DFT results

HSE12s run on 4Hb-tantalum diselenide, point defect Si_Se (site 1 of 2), 1 out of 24 finished: DOS near E_F (about ±0.4 eV) = 0.445 states/eV per atom
r2SCAN+D3(BJ)-ATM run on O₆Rh₂Sr (space group P-31m), point defect V_O[0], 27 atoms/cell finished: DOS near E_F (about ±0.4 eV) = 0.425 states/eV per atom, spin polarisation in the vicinity of the Fermi level = -50.57 %, total spin moment per cell = 9.98 μ_B, highest spin magnetic moment among all atomic sites = 0.876 μ_B
r2SCAN+rVV10+SOC run on Mg₂PdSc (space group Cmcm), point defect Zn_Mg, 1 out of 12 finished: DOS near E_F (about ±0.4 eV) = 0.584 states/eV per atom
r2SCAN+SOC run on C₂Hf₄N₃Ti (space group Immm), point defect S_C, 1 out of 6 finished: DOS near E_F (about ±0.4 eV) = 0.325 states/eV per atom
hybrid DFT (HSE06) run on LaSc₂Zn (space group P4/mmm), point defect Lu_Sc, 1 out of 16 finished: DOS near E_F (about ±0.4 eV) = 0.852 states/eV per atom
HSE12s run on LaPd4Zn8 (space group C2/m) finished: DOS near E_F (about ±0.4 eV) = 0.399 states/eV per atom
DFT (PBEsol) run on B₃V (space group C2/m) finished: DOS near E_F (about ±0.4 eV) = 0.185 states/eV per atom, G_H = 249.2 GPa, Young's modulus E in the Hill approximation = 576.2 GPa, Poisson's ratio from the Hill-averaged bulk and shear moduli = 0.156, longitudinal wave speed c_L in a polycrystal = 11.59 km/s, polycrystalline transverse sound velocity = 7.402 km/s
DFT (r2SCAN) run on Ag₃Al₄Ca₂Mg (space group P-4m2), point defect V_Ag[0] (5-fold site), 30 atoms/cell finished: DOS near E_F (about ±0.4 eV) = 0.497 states/eV per atom
hybrid DFT (HSE06) run on As₂HfP₂Ti₃ (space group P3m1) finished: DOS near E_F (about ±0.4 eV) = 0.275 states/eV per atom
r2SCAN+rVV10 run on NiPd₃Se₈ (space group C2/m) finished: DOS near E_F (about ±0.4 eV) = 0.386 states/eV per atom
r2SCAN+D3(BJ) run on ordered TaTe₁.₇₅S₀.₂₅ (space group Pm) (remark: doubtful: the cells may differ in a second way, such as a distortion that only some of them made, so their differences needn't come from the stated change) finished: DOS near E_F (about ±0.4 eV) = 0.498 states/eV per atom
r2SCAN+SOC run on Heusler AlCu₂Hf (space group Fm-3m), point defect Cu_Al[0], 32 atoms/cell finished: DOS near E_F (about ±0.4 eV) = 0.256 states/eV per atom
LAK run on niggliite (PtSn), point defect In_Sn, 1 out of 16 finished: DOS near E_F (about ±0.4 eV) = 0.346 states/eV per atom
r2SCAN+SOC run on Ti5B6 (space group Cmmm), Zr substituting for Ti (site 3 of 3), 1 in 20 finished: DOS near E_F (about ±0.4 eV) = 0.447 states/eV per atom
hybrid DFT (HSE06) run on rutile-type iridium oxide, point defect Li_Ir, 1 out of 8 finished: DOS near E_F (about ±0.4 eV) = 0.280 states/eV per atom
DFT (r2SCAN) run on RhZn₁₅ (space group P312), point defect Hᵢ[0], 48 atoms/cell finished: DOS near E_F (about ±0.4 eV) = 0.210 states/eV per atom